With RPBE at r2SCAN's lattice, we obtain for the complex formed by an interstitial hydrogen atom and zirconium at the hafnium position (H_{i}–Zr_{Hf}) in monoclinic HfO2 (charge +1, C1 symmetry, local vibrational mode: the 2nd highest of 2, a bend or wag of H across its bond to O) a harmonic vibrational frequency of 917 cm⁻¹.